Simulation summary

Si(111), with one H on each top Si atom, after 5.2 exchanges per nm² of H for F, one impact of a neutral 50 eV Ar atom, incident along the normal, on a line that passes 1.28 Å from F 1.6 Å above the top and 1.25 Å from Si 0.1 Å below the top, slab at 0 K, at the moment of the greatest force on the projectile / RPBE on r²SCAN geometries (remark: not checked against measurements; one trajectory, not a mean) / potential energy (relative to the slab at rest and the projectile far away): 25.36 eV
fluorinated monoclinic HfO2(-111), with 18.3 F per nm², one impact of a neutral 25 eV Ar atom, incident at 55° from the normal, on a line that passes 1.61 Å from F 1.2 Å above the top and 1.79 Å from F 0.3 Å above the top, slab at 0 K, at the moment of the greatest force on the projectile / r²SCAN+rVV10 on r²SCAN geometries (remark: not checked against measurements; one trajectory, not a mean) / potential energy (relative to the slab at rest and the projectile far away): 9.13 eV
one-layer-thick 2D MoS2, one impact of a neutral 25 eV O atom, incident along the normal, on a line that passes 1.44 Å from S at the top and 1.89 Å from S at the top, slab at 0 K, at the moment of the greatest force on the projectile / RPBE on r²SCAN geometries (remark: not checked against measurements; one trajectory, not a mean) / potential energy (relative to the slab at rest and the projectile far away): 4.62 eV
bare amorphous Al2O3, one impact of a neutral 25 eV Ar atom, incident along the normal, on a line that passes 0.79 Å from O 0.6 Å below the top and 0.88 Å from Al 1.2 Å below the top, slab at 0 K, at the moment of the greatest force on the projectile / RPBE on r²SCAN geometries (remark: not checked against measurements; one trajectory, not a mean; a learned potential made the glass) / potential energy (relative to the slab at rest and the projectile far away): 14.43 eV
p(2×2)-reconstructed clean Ge(100) with buckled dimers, one impact of a neutral 15 eV Ar atom, incident along the normal, aimed at a point 0.1 Å from the middle of the widest gap between the top atoms, on a line that passes 1.88 Å from Ge 1.6 Å below the top and 0.26 Å from Ge 3.0 Å below the top, slab at 0 K, at the moment of the greatest force on the projectile / r²SCAN+rVV10 on r²SCAN geometries (remark: not checked against measurements; one trajectory, not a mean) / potential energy (relative to the slab at rest and the projectile far away): 10.59 eV
bare W(100), one impact of a neutral 25 eV He atom, incident along the normal, on a line that passes 1.86 Å from W at the top and 1.91 Å from W at the top, slab at 0 K, at the moment of the greatest force on the projectile / r2SCAN meta-GGA (remark: not checked against measurements; one trajectory, not a mean) / potential energy (relative to the slab at rest and the projectile far away): 22.33 eV
β-Si3N4(0001) with 6.0 F per nm² alongside 6.0 NH per nm², one impact of a neutral 25 eV Ar atom, incident along the normal, on a line that passes 0.15 Å from H 0.7 Å above the top and 0.52 Å from N 0.2 Å below the top, slab at 0 K, at the moment of the greatest force on the projectile / PBEsol on r²SCAN geometries (remark: not checked against measurements; one trajectory, not a mean) / potential energy (relative to the slab at rest and the projectile far away): 10.92 eV
amorphous SiO2 with 1.4 free OH per nm², one impact of a neutral 25 eV H atom, incident along the normal, on a line that passes 0.34 Å from O 0.6 Å below the top and 1.46 Å from Si 1.2 Å below the top, slab at 0 K, at the moment of the greatest force on the projectile / PBEsol on r²SCAN geometries (remark: not checked against measurements; one trajectory, not a mean; a learned potential made the glass) / potential energy (relative to the slab at rest and the projectile far away): 15.01 eV